First-principles data

crystal  symmetry  case  functional  remark  result
α-cristobalite SiO2(101) with 4.9 single silanols per nm²  -  band of the twist of CH2 bonded to two C (the higher in wavenumber of 2 such; one mode per cell) at the reacting site after the step O-H* + SiMe3(NC4H8) → O-SiMe2(NC4H8)* + CH4, 1.6 nm² cell  r2SCAN+rVV10  such values missed their lab check in r2SCAN+rVV10; the product may have lower forms  ω_harm 1264 cm-1
Si(100)-(2×1), with one OH and one H on each dimer, and every OH on the same side of the row  -  N atom (in a molecule with no bond to the surface; bonded to 2 C and Hf; one of 3 alike) of intact adsorbed HfCp(NMe2)3, coverage 0.85 per nm²  HSE06 ΔSCF on r2SCAN+rVV10 geometries  its lab check passed, but had no case like this; the surface is metastable, as it has a lower form  N 1s binding energy (referenced to the vacuum level of the adsorbate-free surface, calibrated to one measured line) 402.97 eV
hydroxylated (-111) surface of monoclinic HfO2 (2.3 terminal OH/nm², 2.3 bridging OH/nm², 2.3 H2O/nm²)  -  surface O atom (bonded to H and Hf, and to Ru of the adsorbate; accepting an H bond from O; level with the adsorbate-free surface's top heavy atom) beside intact adsorbed RuO4, areal coverage of 0.76 per square nanometer  HSE06 ΔSCF on r2SCAN+rVV10 geometries  its lab check passed, but had no case like this; a bond of the surface opens  O 1s binding energy (referenced to the vacuum level of the adsorbate-free surface, calibrated to one measured line) 536.48 eV; O 1s binding energy shift relative to the substrate peak 1.75 eV
the reaction Ru(CH2CHCHCH2)(PhEt)* → Ru(CH2CHCHCH2)* + PhEt* on Ru(0001) precovered with 1.3 PhEt per nm²  -  1.59 nm² cell, PhEt: ethylbenzene  harmonic transition-state theory on r2SCAN+rVV10//rev-vdW-DF2  the same calculation in rev-vdW-DF2 missed its lab check on clean surfaces' barriers; an adsorbate's ring lies on the surface, and has nearly left its metal; an earlier saddle may be higher; may be too fast, as any rise to the separated fragments isn't counted  200 °C forward rate constant, log10(k/s⁻¹) 11.1; 300 °C forward rate constant, log10(k/s⁻¹) 11.4; 400 °C forward rate constant, log10(k/s⁻¹) 11.6
a-InGaZnO (In:Ga:Zn = 3:2:1)  -  O atom (bonded to 2 Ga; to 1 In and 2 Ga without the defect; 3.69 Å from the defect) at interstitial H (charge -1; as a hydroxyl; nearest metals Ga at 2.3 Å, In at 2.5 Å, Ga at 2.5 Å, In at 2.6 Å and In at 2.9 Å)  r²SCAN  not checked against measurements; a learned potential made the glass; metals trap two of the electrons, and in HSE06 such forms are almost never as stable as charge +1; includes a lasting rearrangement of the glass; without the cell's charged background, about 0.2 eV higher per unit of positive charge; with the core hole its sign may differ  initial-state O 1s core-level binding energy shift relative to the O average in the defect-free film -1.13 eV; initial-state O 1s core-level binding energy shift relative to the same atom in the defect-free structure -1.09 eV
a-In2O3  -  O atom (bonded to 4 In at 2.09 to 2.45 Å), no defects, quench #7  r2SCAN with semicore states  such values missed their lab check; a learned potential made the glass; the sign means little, as η is near 1  C_Q (e²qQ/h) of ¹⁷O -2.74 MHz
wurtzite GaN  P63mc  B on Ga's site next to Ca on Ga's site, net spin 1 μB at charge 0 and 0 μB at charge -1  DD-r2SCAN  such barriers missed their lab check, and real ones can be far lower  classical e⁻ capture barrier (CCD curve crossing, q_initial = 0) 0.90 eV; Marcus barrier for electron capture in charge state 0 0.82 eV; activation barrier for capture of a hole at charge -1, Marcus model 0.12 eV
a-InGaO (In:Ga = 2:1)  -  O atom (bonded to 2 In and 2 Ga; to 1 In and 2 Ga without the defect; 3.10 Å from the defect) at interstitial H (charge -1; as a hydroxyl; nearest metals In at 2.1 Å, In at 2.4 Å, In at 2.4 Å, In at 2.7 Å and In at 2.8 Å)  LAK on r2SCAN geometries  such values missed their lab check; a learned potential made the glass; the structure isn't a minimum in HSE06; it may ionize in a larger cell; metals trap two of the electrons, and in HSE06 such forms are almost never as stable as charge +1  C_Q (e²qQ/h) of ¹⁷O -4.48 MHz
rutile GeO2  P42/mnm  Cr on Ge's site, in its lowest form at each charge  HSE  not checked against measurements  relaxation volume in charge state +1 with the Fermi level at the valence band maximum -0.3 Å3; ΔV_rel (q = +1, EF = EC) 8.1 Å3
a-InGaZnO (In:Ga:Zn = 2:3:1)  -  O atom (neighbours Ga at 1.80 Å (which has 4 O), Ga at 1.85 Å (4 O), In at 2.28 Å (5 O); 3.38 Å from the defect) at an O vacancy (charge +2; the missing O was bonded to 1 In and 2 Ga; nearest metals Ga at 2.4 Å, In at 2.5 Å, Ga at 3.4 Å, In at 3.4 Å and Ga at 3.4 Å), broadened by 1 eV, energy scale aligned to the experimental peak of ZnO  LAK with a full core hole on r2SCAN geometries  not checked against measurements; a learned potential made the glass; includes a lasting rearrangement of the glass  peak absorption cross section at the oxygen K edge (1st peak out of 2) 0.78 Mb; O K-edge absorption cross section at the 2nd of 2 peaks 1.05 Mb
a-InGaO (In:Ga = 1:5)  -  O atom (neighbours Ga at 1.81 Å (which has 4 O), Ga at 1.82 Å (4 O)), sample 8, generated by quenching, no defect introduced, smeared by 1 eV, energy axis anchored to the peak position measured for ZnO  LAK with a full core hole on r2SCAN geometries  such values missed their lab check; a learned potential made the glass  energy of the 5th of 5 peaks in the oxygen K-edge X-ray absorption spectrum 544.6 eV
gaseous BMe3(SMe2)⁺  -  doublet, cation of: (dimethyl sulfide)trimethylboron  ωB97X-D3(BJ)  -  Hirshfeld spin pop. per CH3 ligand (max) 0.67; Hirshfeld spin population on the dimethyl sulfide ligand 0.04
1st intermediate of Si-O cleavage by aq. H2F3⁻ (Si(OH)F2-OSi(OH)3, cluster model for SiO2)  -  3 further explicit waters, etchant at 1 mol/L, associative path; at this point: adduct  ωB97M-V/SMD//B3LYP-D4  -  bond order (Wiberg) of the Si–O linkage to the departing fragment 0.68; IAO atomic charge at the Si centre 2.01 e; leaving-oxygen IAO charge -1.03 e
ZB GaAs  -  complex of As on the Ga site and B replacing Ga, lowest-energy configuration for each charge state  HSE  -  lowest of the three principal elastic dipole components, charge +2, Fermi level pinned to the VBM (positive = lattice dilation) -7.3 eV; second-largest principal value of the elastic dipole tensor Pij at q = +2 with the Fermi level at the valence band edge (positive sign for expansion) -7.1 eV; largest principal value of the elastic dipole tensor in charge state +2 with the Fermi level at the VBM (positive for lattice expansion) -6.7 eV
bare β-Si3N4(10-10)  -  surface N atom (bonded to H and 2 Si; donating an H bond to N; level with the adsorbate-free surface's top heavy atom) beside reacted acetylacetone (enol) (split into C5H7O2 (on Si) and H (on N)), coverage 0.76 per nm²  r2SCAN ΔSCF on r2SCAN+rVV10 geometries  its lab check passed, but had no case like this; other products may be lower  N 1s binding energy (referenced to the vacuum level of the adsorbate-free surface, calibrated to one measured line) 403.16 eV; N 1s binding energy shift relative to the substrate peak -0.35 eV; initial-state N 1s chemical shift referenced to the substrate signal -0.68 eV; N 1s core-level shift from the substrate line (final-state part only) 0.33 eV
adsorbate-free TiN(100)  -  ordered monolayer of the phosphonic acid C11H26NO3P (R-PO(OH)2 → RPO3H* + ½ H2, R = 11-aminoundecyl), Γ = 4.48 molecules nm⁻², 2/cell  BEEF-vdW on rev-vdW-DF2 geometries  not checked against measurements  average reaction energy per adsorbate (uncoated surface and gas as reference, negative = favourable) -3.40 eV; φ (uncoated substrate) 3.14 eV
[Cu(C3H4N2)3]⁺ dissolved in water  -  trigonal planar, singlet, ligand bound by 3 ring N, protonated at ring N ×3; ligand, in any protonation state: imidazole  B3LYP-D4/C-PCM with no outer waters  -  highest harmonic frequency 3601 cm-1
a-InGaZnO (In:Ga:Zn = 2:1:2)  -  Zn atom (bonded to 4 O; to 5 O without the defect; 3.11 Å from the defect) at interstitial H (charge -1; as a hydroxyl; nearest metals Ga at 2.3 Å, Zn at 2.4 Å, In at 2.9 Å, Zn at 3.1 Å and In at 3.3 Å)  r²SCAN  not checked against measurements; a learned potential made the glass; the structure isn't a minimum in HSE06; metals trap two of the electrons, and in HSE06 such forms are almost never as stable as charge +1; includes a lasting rearrangement of the glass; without the cell's charged background, about 0.2 eV higher per unit of positive charge; with the core hole its sign may differ  initial-state Zn 1s core-level binding energy shift relative to the Zn average in the defect-free film 0.15 eV; initial-state Zn 1s core-level binding energy shift relative to the same atom in the defect-free structure 0.37 eV
single Co_ad on bare, dimerized Ge(100) (buckled, p(2×2))  -  reactive adsorption included  r2SCAN+rVV10  this method missed its lab check; may include a change of the surface itself; an atom lies within the surface; it reacts with the surface, and a lower structure may well be missing  binding energy relative to the free atom (positive = bound) 4.41 eV
bixbyite-type Y2O3(111) with 3.1 HBr per nm² adsorbed on the clean surface  -  A = 1.94 nm² per surface cell  r2SCAN+rVV10  a rebuilt layer, which a real surface needn't reach  Bader charge state (average net charge) of newly added H attached to 1 O 0.58 e; mean bonded H-O interatomic distance, added H attached to 1 O 0.963 angstrom
Rh  Fm-3m  solute Co on the (111) surface, unreconstructed stepped (332) slab, type-B close-packed step edge with a triangular microfacet, terraces 12.3 Å across, 8.0 Å of step per Co impurity, with Co on an outermost-layer Rh site at the centre of the terrace taken as zero  RPBE on rescaled PBEsol geometries  not checked against measurements  site energy for substitution of a step-edge Rh atom -0.10 eV; substitutional site energy at a surface-layer Rh position at the step bottom 0.03 eV; E_site (solute adatom attached to the step, μ_Rh = E_bulk per atom) 0.31 eV; energy of the terrace adatom site, with the extra Rh atom at its bulk chemical potential 0.91 eV
Ti5Si3  P6_3/mcm  Ga diffusing by the vacancy mechanism, substitutional on the Ti site, paired with a Ti vacancy, chemical potentials limited by the elemental phases or spontaneous vacancy formation, competing compounds neglected  PBEsol on r2SCAN geometries  the same calculation in r2SCAN missed its lab check; an upper bound; diffusion in real samples may be far faster  activation energy of diffusion with equilibrium vacancies, Ti-rich 5.23 eV; activation energy of diffusion with equilibrium vacancies, Si-rich 3.89 eV
tetragonal (P42/nmc) Hf0.5Zr0.5O2 with La on 3.12% of the cation sites and P on 3.12% of the cation sites  -  stress-free, one quasi-random Hf15Zr15LaPO64 cell  LDA  not checked against measurements  mean optical dielectric constant 5.30
a-InGaZnO (In:Ga:Zn = 5:1:6)  -  O atom (bonded to 4 Zn at 1.91 to 2.01 Å), no defects, quench #6  LAK on r2SCAN geometries  such values missed their lab check; a learned potential made the glass  C_Q (e²qQ/h) of ¹⁷O 1.24 MHz
SiMe2(NMe2)2 adsorbed on amorphous Al2O3 with 7.2 F per nm²  -  molecular adsorption, coverage 0.90 nm⁻²  HSE06-D3//r2SCAN+rVV10  not checked against measurements; one small patch, and a learned potential made the glass; the surface is metastable, as it has a lower form  E_ads (negative for stable adsorption) -1.97 eV
gaseous W(NtBu)(NMe2)  -  name: (tert-butylimido)(dimethylamido)tungsten  binary-encounter-Bethe (BEB) theory on G0W0 levels//ωB97X-D3(BJ)  not checked against measurements; a ground state's spin is unsure  maximum total ionisation cross section by electron impact 29.8 Å²; electron energy at which the ionization cross section peaks 70 eV
gaseous Ir(thd)(CO)  -  name: carbonyl(2,2,6,6-tetramethyl-3,5-heptanedionato)iridium  G0W0@ωB97X-D3(BJ)//ωB97X-D3(BJ)  not checked against measurements  EB of occupied level 13 (numbered from the HOMO, degenerate levels grouped) 13.9 eV; EB of occupied level 14 (numbered from the HOMO, degenerate levels grouped) 13.9 eV; EB of occupied level 15 (numbered from the HOMO, degenerate levels grouped) 14.4 eV; EB of occupied level 16 (numbered from the HOMO, degenerate levels grouped) 14.7 eV; EB of occupied level 17 (numbered from the HOMO, degenerate levels grouped) 14.9 eV; EB of occupied level 18 (numbered from the HOMO, degenerate levels grouped) 15.1 eV
adsorbate-free Cu (111) facet  -  C atom (bonded to 3 H and N; one of 6 alike) of intact adsorbed SiMe(NMe2)3, areal coverage of 1.14 per square nanometer  r2SCAN ΔSCF on r2SCAN+rVV10 geometries  its lab check passed, but had no case like this; the hole is probably overscreened in this small cell  C 1s core-level binding energy (CLBE, Fermi-level reference, aligned to one measured peak) 285.89 eV
extra H atom placed interstitially in amorphous In-Ga-Sn-Zn oxide with In:Ga:Sn:Zn = 2:1:1:2  -  averaged over sites  HSE06 + transition-state theory with r2SCAN prefactors  a learned potential made the glass; not checked against measurements  log10(rate/s⁻¹) at T = 100 °C, Grotthuss-type proton hop from O to O with the lowest barrier, charge +1 4.3; log10(rate/s⁻¹) at T = 250 °C, Grotthuss-type proton hop from O to O with the lowest barrier, charge +1 6.8; log10(rate/s⁻¹) at T = 400 °C, Grotthuss-type proton hop from O to O with the lowest barrier, charge +1 8.2
S_O near the amorphous HfO2/MoS2 monolayer heterointerface  -  z = 0.9 Å into a-HfO2 (z = 0 at interface 2), bonding neighbors: 3 Hf  r2SCAN+rVV10  one site in one model; a nearby site is lower; a lower state of another sort isn't counted; includes a wider rearrangement of the stack; not converged with the cell's size; the same calculation in HSE06 missed its lab check  effective electron correlation energy, U_eff, of the defect in charge state +3 -1.40 eV; effective electron correlation energy, U_eff, of the defect in charge state +2 1.81 eV
aqueous equilibrium [Ag(C2O4)(H2O)2]⁻ + C2O4²⁻ ⇌ [Ag(C2O4)2(H2O)]³⁻ + H2O  -  ligand, in any protonation state: oxalate  PBE0-D3(BJ)/SMD//B3LYP-D4 with 12 explicit outer waters  the same calculation in ωB97M-V/SMD missed its lab check; the method's mean absolute error on like measurements is 3.3 log units  log K for binding at 25 °C -1.3
a-GaZnO (Ga:Zn = 2:1)  -  Ga atom (bonded to 4 O; 3.90 Å from the defect) at interstitial H (charge +1; as a hydroxyl; nearest metals Ga at 2.4 Å, Zn at 2.5 Å, Zn at 2.6 Å, Ga at 2.8 Å and Ga at 3.1 Å)  r²SCAN  such values missed their lab check; a learned potential made the glass  ⁷¹Ga quadrupole coupling constant (C_Q) -12.2 MHz; EFG asymmetry parameter η 0.57